Compound  Symmetry  Case  Functional  Remark  Result  measured
CaIrIn2  Cmcm  on the lattice of SrIrIn2  DFT-PBEsol  -  reflectance (589 nm) 51.55 %; index of refraction at 589 nm 2.683; extinction coefficient at 589 nm 2.930; index of refraction at 193 nm 1.147; extinction coefficient at 193 nm 1.970  -
orthorhombic HfZr2PtAu2Al3  Amm2  -  DFT-r2SCAN  -  reflectance (589 nm) 51.21 %; index of refraction at 589 nm 3.581; extinction coefficient at 589 nm 2.894; index of refraction at 193 nm 1.915; extinction coefficient at 193 nm 2.139  -
monoclinic HfTa2Pt2S10  C2/m  at p = 4.5 GPa  r2SCAN+D3(BJ)  -  reflectance (589 nm) 39.48 %; index of refraction at 589 nm 3.389; extinction coefficient at 589 nm 1.771; index of refraction at 193 nm 2.103; extinction coefficient at 193 nm 1.681  -
trigonal SnMo3S2Se6  P3m1  -  HLE17  -  reflectance (589 nm) 44.42 %; index of refraction at 589 nm 3.954; extinction coefficient at 589 nm 1.979; index of refraction at 193 nm 1.427; extinction coefficient at 193 nm 2.141  -
monoclinic W5Mo7  P2/m  (001) in-plane biaxial strain of -2%  DFT-r2SCAN  -  reflectance (589 nm) 60.00 %; extinction coefficient at 589 nm 3.870; index of refraction at 193 nm 1.231; extinction coefficient at 193 nm 3.484  -
Hf2VIn  P4/mmm  +0.5% biaxial strain in the (001) plane  DFT-r2SCAN  -  reflectance (589 nm) 47.73 %; index of refraction at 589 nm 4.000; extinction coefficient at 589 nm 2.369; index of refraction at 193 nm 1.093; extinction coefficient at 193 nm 2.078  -
CdSc2HfO6  P-6m2  -  DFT-r2SCAN  -  reflectance (589 nm) 11.87 %; index of refraction at 589 nm 2.050; extinction coefficient at 589 nm 0.032; index of refraction at 193 nm 2.422; extinction coefficient at 193 nm 1.014  -
Al4CO4  Cmc21  +4.5% shear strain between [010] and [100]  G0W0+BSE  -  reflectance (589 nm) 8.763 %; index of refraction at 589 nm 1.841  unstrained Al4CO4 (orthorhombic): refractive index = 2.01 (at 589 nm, greatest principal value)
MgCd3Se2Te2  Cmmm  -  SCAN  -  reflectance (589 nm) 35.54 %; index of refraction at 589 nm 3.900; extinction coefficient at 589 nm 0.438; index of refraction at 193 nm 1.296; extinction coefficient at 193 nm 1.822  -
tetragonal TiW2Mn  P4/nmm  -  DFT-r2SCAN  -  reflectance (589 nm) 55.99 %; index of refraction at 589 nm 4.144; index of refraction at 193 nm 1.262  -
rhombohedral InSbSeTe2  R3m  at p = 8 GPa  r2SCAN+D3(BJ)  -  reflectance (589 nm) 55.92 %; index of refraction at 589 nm 4.513; extinction coefficient at 589 nm 3.250; index of refraction at 193 nm 1.428; extinction coefficient at 193 nm 1.828  -
NbWS4  P2/m  -  r2SCAN+rVV10  doubtful: the result may have an error that comes from the set-up or the analysis  reflectance (589 nm) 26.27 %; index of refraction at 589 nm 1.398; extinction coefficient at 589 nm 1.354  -
hexagonal Cu6Pd2BiSb  P-6m2  same cell size and shape as Cu6In2BiSb  DFT-PBEsol  -  reflectance (589 nm) 63.60 %; index of refraction at 589 nm 2.526; extinction coefficient at 589 nm 3.914; index of refraction at 193 nm 1.139; extinction coefficient at 193 nm 1.873  -
trigonal MoSn2S2Se4  P3m1  -  OFR2  -  reflectance (589 nm) 30.85 %; index of refraction at 589 nm 3.349; extinction coefficient at 589 nm 0.677; index of refraction at 193 nm 1.817; extinction coefficient at 193 nm 2.467  -
cubic Ga4AsBi3  P-43m  -  DFT-r2SCAN  -  reflectance (589 nm) 39.65 %; index of refraction at 589 nm 3.587; extinction coefficient at 589 nm 1.653; index of refraction at 193 nm 0.847; extinction coefficient at 193 nm 2.200  -
monoclinic InGaAl8As4Bi6  Pm  -  DFT-PBEsol  -  reflectance (589 nm) 42.72 %; index of refraction at 589 nm 4.239; extinction coefficient at 589 nm 1.468; index of refraction at 193 nm 0.823; extinction coefficient at 193 nm 2.181  -
PtPdNiGa  Pmmm  -  OFR2  -  reflectance (589 nm) 66.73 %; index of refraction at 589 nm 3.046; extinction coefficient at 589 nm 4.501; index of refraction at 193 nm 1.635; extinction coefficient at 193 nm 1.824  -
cubic CaV7O12  Im-3  -  DFT-PBEsol  -  reflectance (589 nm) 14.41 %; index of refraction at 589 nm 2.186; extinction coefficient at 589 nm 0.255; index of refraction at 193 nm 2.094; extinction coefficient at 193 nm 1.140  -
cubic ScPd2Cd  Fm-3m  -  MS1  -  reflectance (589 nm) 42.02 %; index of refraction at 589 nm 1.603; extinction coefficient at 589 nm 2.070; index of refraction at 193 nm 1.180; extinction coefficient at 193 nm 1.962  -
D022 NbPd3  -  -  DFT-PBEsol  -  reflectance (589 nm) 54.45 %; index of refraction at 589 nm 4.982; extinction coefficient at 589 nm 2.821; index of refraction at 193 nm 0.937; extinction coefficient at 193 nm 2.292  -
SnHfSe4  P-42c  -  vdW-DF2  -  reflectance (589 nm) 27.25 %; index of refraction at 589 nm 2.995; extinction coefficient at 589 nm 0.712; index of refraction at 193 nm 1.489; extinction coefficient at 193 nm 1.592  -
tetragonal K2BaPtO4  I-4m2  -  DFT-PBEsol  doubtful: two programs disagree under PBEsol  reflectance (589 nm) 15.35 %; index of refraction at 589 nm 1.382; extinction coefficient at 589 nm 0.926  -
trigonal CuGeIn2O5  P3m1  -  r2SCAN+rVV10  -  reflectance (589 nm) 17.25 %; index of refraction at 589 nm 2.183; extinction coefficient at 589 nm 0.649; index of refraction at 193 nm 2.045; extinction coefficient at 193 nm 1.086  -
trigonal Pb7Si2C3  P3m1  -  DFT-PBEsol  -  reflectance (589 nm) 65.02 %; index of refraction at 589 nm 2.293; extinction coefficient at 589 nm 3.921; index of refraction at 193 nm 1.056; extinction coefficient at 193 nm 2.043  -